* FeTiReO7 in R3: r2SCAN+U largest atomic moment 3.80 μB, magnetisation 0.00 T, lead of parallel spins over the best other order -5.9 meV per magnetic atom
* NaMo2O4 in P-1: r2SCAN+U largest atomic moment 1.77 μB, magnetisation 0.12 T